First-principles data

We ran optB86b-vdW on r²SCAN geometries on Au impurity in orthorhombic titanium disilicide in Fddd, no. 70 (rich limits set by the pure elements or spontaneous vacancies, ignoring other compounds) (remark: not checked against measurements) and found that its Ti-rich equilibrium activation enthalpy of interstitial diffusion, with its most stable site as the zero of energy is 3.28 eV and its Si-rich equilibrium activation enthalpy of interstitial diffusion, with its most stable site as the zero of energy is 2.78 eV.

When the aqueous cleavage of the Si-O bond of Si(OH)F2-OSiH3 (a cluster model of SiO2) by NH2OH (by its O) (3 further explicit waters, etchant at 1 mol/L, associative path) is calculated with PBE0-D3(BJ)/SMD//B3LYP-D4 (remark: this method missed its lab check), the Gibbs free energy change for forming the third intermediate (adduct) from the isolated reactants at 25 °C is 53.9 kJ/mol, the G(TS4) − G(separated reactants) for Si-O cleavage at 25 °C is 56.3 kJ/mol and the Gibbs free energy of the product complex relative to the separated reactants at 25 °C is 10.8 kJ/mol.

We ran transition-state theory on rev-vdW-DF2//r²SCAN+rVV10 on the reaction [C4H9S]* + MoO2Br2 → Br* + [C4H9S]MoO2Br* at a full inhibitor layer of butanethiol (bound by BuSH → C4H9S* + ½ H2; 5.6 per nm²), less one molecule per cell, on TiN(100) (clean surface) (1.78 nm² cell, gas at 10 Pa) (remark: not checked against measurements; a higher saddle may lie on the way; from a constrained structure, not a true saddle; its electronic state is in doubt; the reference layer relaxed to a lower form; the top may be a constrained point on the way into the layer; with estimated vibrations) and found that its kB T² d ln k/dT for the reaction from the adsorbed state at 400 °C is 0.71 eV, its log10[k(400 °C)/s⁻¹] for the adsorbed precursor state reacting is 7.0 and its log10 of the site-normalised forward rate (s⁻¹) at 400 °C, reverse step neglected is -4.0.

We ran PBEsol + defect scattering theory on Cl on Si's site in NiSi in Pnma (remark: not checked against measurements) and found that its Tr(Δρ0)/(3c) (c → 0) is 35.6 μΩ cm per at.%.

We ran LAK on r²SCAN geometries on a Zn atom (neighbours O at 1.94, 2.02 and 2.02 Å; nearest metal Zn at 2.88 Å; 1.87 Å from the defect) with the most spin in its sphere at an O vacancy (charge +1; the missing O was bonded to 2 In and 2 Zn; nearest metals Zn at 1.9 Å, Zn at 2.0 Å, In at 2.4 Å, In at 2.5 Å and Ga at 3.3 Å) in amorphous multicomponent oxide with In, Ga and Zn cations in a mole ratio of 2:1:1 (remark: a learned potential made the glass; it may ionize in a larger cell; this form is never the stable one in HSE06) and found that its s-like net spin within the atom's PAW radius is 0.083 electrons, its p spin population ρp inside the atom's PAW sphere is 0.047 electrons and its l = 2 spin population in the atom's PAW augmentation sphere is -0.004 electrons.

When the mercury–bismuth neutral-atom pair in isolation (lowest electronic state found, spin-unrestricted) is calculated with scalar-relativistic r²SCAN, the number of excess majority-spin electrons at a distance of 2.8 Å is 3 and the number of excess majority-spin electrons at a distance of 3 Å is 3.

We ran PBEsol at r²SCAN's lattice on V(O)–F(O) in sinoite (disilicon dinitride oxide) (charge +1, C1 but nearly Cs symmetry, atom: the defect's F, with 2 Si as neighbours) and found that its Einstein frequency along the stiffest axis (all other atoms fixed) is 456 cm^-1.

We ran ωB97M-V//ωB97X-D3(BJ) on gaseous GeOCl (name: chlorooxogermanium) (remark: not checked against measurements) and found that its adiabatic ionization energy is 9.52 eV, its VEA is 3.09 eV, its adiabatic electron affinity (AEA) is 3.52 eV and its vertical detachment energy of the anion is 3.84 eV.

We ran ωB97M-V//ωB97X-D3(BJ) on electron-induced heterolytic cleavage of gas-phase OsI into the Os cation and the I anion (remark: not checked against measurements; includes a large, rough spin-orbit shift) and found that its minimum energy thermochemically required for the reaction at 0 K is 7.94 eV.

We ran r²SCAN+rVV10 on SiCl4 adsorbed on the amorphous HfO2 surface carrying 6.7 OH per square nanometre (coverage 0.84 per nm², intact) (remark: one small patch, and a learned potential made the glass; at best metastable, as a reacted form is lower in r2SCAN+rVV10) and found that its net charge of the adsorbed species by Bader partitioning is 0.06 e and its vacuum energy level shift on adsorption is 1.39 eV.

When the reaction Ru(dmbd)(CO)3 → Ru(dmbd)(CO)2* + CO (Ru(dmbd)(CO)3 = tricarbonyl(2,3-dimethylbutadiene)ruthenium) at a full inhibitor layer of trimethoxy(propyl)silane (bound by Si(nPr)(OMe)3 + H* → SiC5H13O2* + CH4O; 2.8 per nm²) on amorphous SiO2 with 4.1 OH per nm² (1.45 nm² cell) is calculated with ωB97M-V//r²SCAN+rVV10 (remark: not checked against measurements; from a constrained structure, not a true saddle; one patch of a glass that a learned potential made; the slab has a lower form), the transition-state level, with the zero of energy at the separated reactants is 3.95 eV and the activation barrier from the adsorbed state is 4.62 eV.

When the etch step (*N)2(*NH)Si(SH) + HF(g) + H2O(g) → (*N)2(*NH)SiF + H2O(g) + H2S(g) (HF replacing SH, with H2O as the proton's relay) on β-Si3N4(0001) slab capped with 6.0 NH2/nm² and 6.0 NH/nm² (1.50 nm² cell) is calculated with r²SCAN+rVV10 (remark: not checked against measurements; a lower adsorbed state, with the proton already passed, may exist), the pre-reaction coadsorption energy of the two molecules (negative values indicate binding) is -1.17 eV.

We ran r²SCAN-D4//ωB97X-D3(BJ) on the gas-phase ion-pair formation e⁻ + GeMe3(OiPr) → GeMe2(OiPr)⁺ + CH3⁻ + e⁻ (remark: not checked against measurements) and found that its minimum energy thermochemically required for the reaction at 0 K is 9.48 eV.

We ran r²SCAN + T-matrix on Ga(In) in zinc-blende indium monophosphide (neutral) (remark: not checked against measurements) and found that its phonon frequency at the scattering resonance is 2.9 THz.

We ran ωB97M(2)//PBE0-D3(BJ) on the gas-phase reaction CoCl2(OH2) → CoCl2 + H2O (remark: this method missed its lab check) and found that its BDE at 298 K is 62.9 kJ/mol.

When the reaction In* + CF3COOH(g) → In(CF3COO)* + H* (on O) at a top In atom (originally bonded to 5 O) on bare bixbyite In2O3(111) surface (1.78 nm² cell) is calculated with HSE06-D3(BJ)//r²SCAN+rVV10 (remark: not checked against measurements; a state may be metastable), the ΔE of ligand uptake is -2.40 eV.

We ran r²SCAN+rVV10 on the reaction Ga(OCH3)3* → Ga vacancy + Ga(OCH3)3(g) at a top Ga atom (originally bonded to 5 F) on GaF3(01-12) at its fivefold site (2.01 nm² cell) (remark: not checked against measurements; a state may be metastable) and found that its desorption energy of the volatile etch product is 4.99 eV.

When an ordered monolayer of the amine C8H19N (R-NH2 → RNH2*, R = octyl) on clean W(110) (3.54 molecules per nm², 1 per cell) is calculated with BEEF-vdW on rev-vdW-DF2 geometries (remark: not checked against measurements), the SAM formation energy per molecule vs the unfunctionalized surface and gas-phase precursor (negative if exothermic) is -1.32 eV and the substrate work function before coating is 5.06 eV.

When an O atom (bonded to 3 In and 1 Ga; 3.84 Å from the defect) at interstitial H (charge +1; as a hydroxyl; nearest metals In at 2.6 Å, In at 2.7 Å, Ga at 2.8 Å, In at 2.8 Å and Ga at 2.9 Å) in amorphous In-Ga oxide (In:Ga = 1:1) is calculated with r²SCAN (remark: not checked against measurements; a learned potential made the glass; without the cell's charged background, about 0.2 eV higher per unit of positive charge; with the core hole its sign may differ), the ΔEB(O 1s, initial state) with respect to the pristine-film O average is 0.12 eV and the initial-state O 1s core-level shift (CLS) from the same atom's binding energy in the pristine structure is 0.11 eV.

We ran transition-state theory on r²SCAN+rVV10 (no better than guessing on published processes) on the initial uptake of (1-ethyl-1,4-cyclohexadiene)(ethylbenzene)ruthenium after the inhibitor acetic acid (100 Pa; a layer with a one-molecule gap in each cell wherever it stays) on pair of bare Ru(0001) and, as its reference, amorphous SiO2 with 4.1 OH/nm² (precursor at 10 Pa) (remark: this method missed its lab check on sticking probabilities; first steps on ideal surfaces, not a film's selectivity; one patch of a glass that a learned potential made; the limits are for a further step that takes 1 s or no time; the reference surface relaxed to a lower form; the slab has a lower form; this approach missed its lab check on selectivity; uptake on Ru(0001) is rough; uptake on SiO2 is rough) and found that its lower bound on the orders of magnitude by which uptake is faster on Ru(0001) than on SiO2 at 150 °C is -8.7, its lower bound on the orders of magnitude by which uptake is faster on Ru(0001) than on SiO2 at 250 °C is -6.6, its upper bound of log_10(r_Ru(0001)/r_SiO2), r = uptake rate, at 150 °C is -4.1 and its upper bound of log_10(r_Ru(0001)/r_SiO2), r = uptake rate, at 250 °C is -0.2.

When dissociative electron attachment to gas-phase BH3(PH3) yielding rearranged BH2(PH3)⁻ and H is calculated with ωB97M-V//ωB97X-D3(BJ) (remark: not checked against measurements), the minimum energy thermochemically required for the reaction at 0 K is 0.98 eV.

We ran LDA on r²SCAN+rVV10 geometries on a vacuum-separated Hf0.5Zr0.5O2 (100) slab containing 6 cation layers and constructed from the monoclinic structure (space group P21/c) (Hf and Zr in alternate planes, at +3% biaxial strain, bare) (remark: not checked against measurements) and found that its γ_surf (mean of both faces, relative to the equally strained crystal) is 1.79 J m⁻², its excess energy over the strain-free bulk monoclinic polymorph (P21/c) is 654.2 meV per cation, its energy of the equally strained parent crystal relative to the unstrained bulk monoclinic (P21/c) phase is 111.8 meV per cation and its magnitude of the vacuum potential step across the slab is 0.00 eV.

We ran r²SCAN-D4//ωB97X-D3(BJ) on the gas-phase adduct of Co(CH2CHCH2)(CO)2 with Si2H6 preceding oxidative addition to form Co(CH2CHCH2)(SiH3)2(CO)2 (singlet) (remark: not checked against measurements) and found that its enthalpy at 298 K with respect to the infinitely separated reactants is -48.9 kJ/mol.

When anatase-phase TiO2 in which 1 Sr and 2 Ta replace Ti atoms in a cell of 8 formula units (lowest arrangement found, stress-free) is calculated with GGA-PBEsol (remark: the same calculation in r2SCAN+rVV10 missed its lab check; these methods wrongly put other TiO2 phases below rutile), the relative phase energy E − E(rutile) is -114.6 meV per formula unit.